First-principles data

PBEsol ΔSCF on r2SCAN+rVV10 geometries predicts that a surface Zn atom (bonded to 3 O and 2 F; 1.4 Å below the adsorbate-free surface's top heavy atom) beside intact adsorbed EtSH on wurtzite ZnO(10-10) fluorinated to 11.9 F/nm² (adsorbate coverage of 0.75 per nm²) (remark: its lab check passed, but had no case like this; the surface is metastable, as it has a lower form; a bond of the surface opens) has a zinc 2p3/2 core-electron binding energy shift (ΔCEBE) from the same level in the substrate of 0.08 eV.